| crystal | symmetry | case | theory | remark | result |
|---|---|---|---|---|---|
| Nb6IrSn | Pm-3 | Pb substituting for Sn, 1 in 4 | LAK | - | DOS within ~0.4 eV of EF 0.933 states/eV per atom |
| niobium gallium carbide MAX phase | P6_3/mmc | manganese at the niobium position, on 1 of 16 sublattice sites | r2SCAN | - | DOS within ~0.4 eV of EF 0.384 states/eV per atom; spin polarisation in the vicinity of the Fermi level 0.34 %; M_tot per cell 2.579 μ_B; maximum local spin moment 3.020 μ_B |
| Zr3Te2 | I4/mmm | - | TPSS | - | DOS within ~0.4 eV of EF 0.719 states/eV per atom |
| LaCoAs2 | I4/mmm | neutral arsenic-site vacancy (4-fold site), 32-atom host supercell | r2SCAN | doubtful: the cells may differ in a second way, such as a distortion that only some of them made, so their differences needn't come from the stated change | DOS within ~0.4 eV of EF 0.499 states/eV per atom |
| Ta3Sn | P4/mmm | - | HISS | - | DOS within ~0.4 eV of EF 0.533 states/eV per atom |
| La2CoPdC | P4/mmm | silver at the palladium position, on 1 of 6 sublattice sites | AM05 | - | DOS within ~0.4 eV of EF 0.581 states/eV per atom |
| Y5ZrN6 | C2/m | - | HSE06 | - | DOS within ~0.4 eV of EF 0.113 states/eV per atom |
| HfZr2Ti2N5 | Immm | neutral titanium antisite on the zirconium site, 50-atom host supercell | AM05 | - | DOS within ~0.4 eV of EF 0.406 states/eV per atom |
| Pt3In2 | P63/mmc | Tl substituting for In (site 2 of 3), 1 in 16 | r2SCAN | doubtful | DOS within ~0.4 eV of EF 0.206 states/eV per atom |
| titanium nitride | - | scandium at the titanium position, doped with 12.5% scandium | HSEsol | - | DOS within ~0.4 eV of EF 0.325 states/eV per atom |
| Zr3Pd4Sb4 | P1 | neutral Zr vacancy (8-fold site), 33-atom cell | PBEsol | - | DOS within ~0.4 eV of EF 0.477 states/eV per atom |
| ScZrP2 | P4/mmm | Sb substituting for P (next to 2 Sc and 4 Zr), 1 in 16 | r²SCAN+SOC | - | DOS within ~0.4 eV of EF 0.324 states/eV per atom |
| La3Cu4Al4 | I-42m | silver at the copper position, on 1 of 12 sublattice sites | PBEsol | - | DOS within ~0.4 eV of EF 0.584 states/eV per atom |
| ZrTa7Al4C4 | Cm | - | HSE06 | - | DOS within ~0.4 eV of EF 0.259 states/eV per atom |
| RuAl6 | Cmcm | lead at the aluminum position (site 3 of 3), on 1 of 24 sublattice sites | PBEsol | - | DOS within ~0.4 eV of EF 0.304 states/eV per atom |
| Ta2WMoC4 | P3m1 | neutral tantalum antisite on the tungsten site, 32-atom host supercell | r2SCAN | - | DOS within ~0.4 eV of EF 0.513 states/eV per atom |
| FeRh4ZnIn2 | P4/mmm | tin at the indium position (site 1 of 2), doped with 25% tin | SOGGA | - | DOS within ~0.4 eV of EF 0.615 states/eV per atom; spin polarisation in the vicinity of the Fermi level -57.65 %; M_tot per cell 8.517 μ_B; maximum local spin moment 3.225 μ_B |
| L12 VCo3 | - | nickel at the vanadium position, on 1 of 8 sublattice sites | r²SCAN+rVV10 | doubtful | DOS within ~0.4 eV of EF 0.776 states/eV per atom; spin polarisation in the vicinity of the Fermi level -83.69 %; M_tot per cell 19.14 μ_B; maximum local spin moment 1.394 μ_B |
| Ba3SrMg4 | P4/mmm | neutral barium-site vacancy (14-fold site), 32-atom host supercell | r²SCAN+rVV10+SOC | - | DOS within ~0.4 eV of EF 0.980 states/eV per atom |
| MoAl5 | P6_322 | manganese at the molybdenum position, doped with 12.5% manganese | PBEsol | - | DOS within ~0.4 eV of EF 0.223 states/eV per atom |
| WMoS2Te2 | P2_1/m | bismuth at the molybdenum position, on 1 of 4 sublattice sites | SCAN | - | DOS within ~0.4 eV of EF 0.339 states/eV per atom |
| fluorite-type PtSn2 | Fm-3m | Al substituting for Pt, 1 in 8 | WC | doubtful | DOS within ~0.4 eV of EF 0.442 states/eV per atom |
| CuMn2Sn2 | Pmma | aluminum at the tin position (6-fold site), doped with 25% aluminum | optB86b-vdW | - | DOS within ~0.4 eV of EF 0.739 states/eV per atom; spin polarisation in the vicinity of the Fermi level -23.05 %; M_tot per cell 10.01 μ_B; maximum local spin moment 2.800 μ_B |
| W2Co2Cu3Ni | Fmmm | - | HSEsol | doubtful: it relaxed to a cell whose proportions differ from the given one's by over 8% | DOS within ~0.4 eV of EF 0.591 states/eV per atom |
| PtPd14Bi | Amm2 | neutral platinum antisite on the palladium site (site 2 of 7), 32-atom host supercell | r2SCAN | - | DOS within ~0.4 eV of EF 1.446 states/eV per atom |
| AlB2-type NbB2 | P6/mmm | - | LDA | - | DOS within ~0.4 eV of EF 0.345 states/eV per atom |
| Ba4SnP | P4/mmm | - | HISS | - | DOS within ~0.4 eV of EF 0.429 states/eV per atom |
| TiMo2VS8 | P3m1 | Sc substituting for Mo (site 1 of 2), 1 in 6 | r²SCAN+D3(BJ) | - | DOS within ~0.4 eV of EF 0.298 states/eV per atom; spin polarisation in the vicinity of the Fermi level -6.12 %; M_tot per cell 2.874 μ_B; maximum local spin moment 1.008 μ_B |
| Sr2Pd4Sn3As | P-4m2 | gold at the palladium position (site 3 of 3), on 1 of 16 sublattice sites | r²SCAN+rVV10 | - | DOS within ~0.4 eV of EF 0.450 states/eV per atom |
| TiRh3 | Pm-3m | - | r2SCAN | - | DOS within ~0.4 eV of EF 0.831 states/eV per atom |
| TiNb3Ni4 | I4mm | - | PBEsol | - | DOS within ~0.4 eV of EF 0.662 states/eV per atom; G_Hill 75.31 GPa; modulus of elasticity (Hill average) 200.7 GPa; highest Γ-point phonon frequency of the simulation cell 269.3 1/cm; alloy formation enthalpy from the P4/nmm parent compounds TiNi and NbNi -30.79 meV/atom; VRH Poisson's ratio 0.332 |
| LaOsGe3 | I4mm | tin at the germanium position (6-fold site), doped with 6.67% tin | PBEsol | - | DOS within ~0.4 eV of EF 0.375 states/eV per atom |